Computed values

Co2NiSi6 in P-3m1, #164, Al-on-Ni substitution (AlNi), substitution level 1/4
functional: GGA-PBEsol
remark: doubtful
N(E) within ~0.4 eV of EF: 0.242 states/eV per atom

C15 CaAl2, Zr-on-Ca substitution (ZrCa), with 6.25% zirconium
functional: r²SCAN
lattice constant a: 7.946 Å
mean dopant–neighbour distance over the 16 closest atoms: 3.271 Å
relative variation of the volume per atom: -1.262 %

TiAl2 in I4_1/amd, #141
functional: GGA-PBEsol
lattice constant a: 3.934 Å
lattice parameter c: 24.12 Å
volumetric mass density: 3.623 g/cm³
average nearest-neighbour interatomic distance: 2.715 Å
minimum nearest-neighbour distance: 2.707 Å
measured: a = 3.976, c = 24.36 Å (HfGa2 type), density = 3.512 g/cm³ (X-ray density)

rutile SnO2, In-on-Sn substitution (InSn), substitution level 1/8
functional: GGA-PBE
remark: doubtful
total spin magnetic moment of the cell: 0.157 μ_B
maximum local spin moment: 0.015 μ_B

Ta2VC3 in P-3m1, #164, (10-10) slab, slab thickness = 5.4 Å
functional: revPBE
WF: 3.8 eV

GaAlNP in R3m, #160, neutral antisite N on the P sublattice (NP), 52-atom supercell
functional: r²SCAN
N(E) within ~0.4 eV of EF: 0.086 states/eV per atom

Ti2C in R-3m, #166
functional: PW91
remark: doubtful: it includes the strain energy of another functional's geometry
formation energy from the elements: -0.7 eV/atom

Hf6ZrTiC2N6 in Pm
functional: PET-MAD-S 1.6 (machine-learned potential)
incompressibility: 221 GPa

PtIn2 in Fm-3m
functional: GGA-PBE
lattice constant a: 6.466 Å
measured: a = 6.35 Å (C1 (fluorite or antifluorite type))

Al2SeS, neutral S vacancy in a sheet, 36-atom cell
functional: GGA-PBEsol
VBM depth below vacuum: 5.6 eV

In3GaSe4 in P3m1, #156, neutral missing In atom (VIn) (site 2 of 3), 32-atom supercell, elemental reference states
functional: rev-vdW-DF2
remark: doubtful
energy of formation: 2.2 eV

4H-ZnSe, (10-10) slab, slab thickness = 10.3 Å
functional: r²SCAN
conduction band minimum below the vacuum level: 3.9 eV
measured: ZnSe (F-43m): electron affinity = 3.9 eV

PdAu2, (001) slab, t ≈ 12 Å, outermost Au atoms replaced with Ag
functional: revPBE
WF: 4.1 eV

TaNbN in P3m1, #156, (11-20) slab, slab thickness = 7.7 Å
functional: GGA-PBE
remark: doubtful: it includes the strain energy of another functional's geometry
surface energy γ: 2.6 J m⁻²

GaAl2P2As in P3m1, #156, (11-20) slab, slab thickness = 7.8 Å
functional: GGA-PBEsol
surface energy γ: 0.9 J m⁻²

Si2GeO6 in C2, #5, neutral missing Ge atom (VGe), 36-atom supercell, elemental reference states
functional: SevenNet-l3i5+D3(BJ) (machine-learned potential)
energy of formation: 12.3 eV

Al2AsSb in P3m1, #156, (11-20) slab, slab thickness = 4.2 Å
functional: HSE06@PBE
calculated bandgap: 2.3 eV

Ga4AlN5 in I-4, #82
functional: HSE06@PBE
calculated direct band gap: 3.513 eV
measured: Al0.2Ga0.8N (alloy, P63mc): optical gap = 3.88 eV (film, n-type, on sapphire, from transmission cut-off near 320 nm, nominal composition, optical transmission)

MoSeTe in P-6m2, #187, Sb-on-Te substitution (SbTe), substitution level 1/8
functional: rev-vdW-DF2
lattice constant a: 3.387 Å
lattice parameter c: 13.65 Å
mean dopant–neighbour distance over the 3 closest atoms: 2.788 Å
relative variation of the volume per atom: -0.823 %

Cr3MnGaAl in P4mm, #99, (110) slab, slab thickness = 6.1 Å
functional: GGA-PBEsol
remark: doubtful
WF: 4.9 eV

RuCoAl2 in Fm-3m, #225, neutral missing Al atom (VAl), 32-atom supercell
functional: r²SCAN+rVV10
N(E) within ~0.4 eV of EF: 0.735 states/eV per atom

Zr2Te3Se, sheet
functional: RPBE
calculated bandgap: 0.0 eV

HfZrGe2O8 in I-4, neutral Li interstitial, 24-atom cell, from the pure elements
functional: SevenNet-0 (machine-learned potential)
energy of formation: 0.2 eV

GeCSi6O16 in P-4, #81
functional: revPBE
remark: doubtful
mh* (harmonic average over directions): 7.090 m_e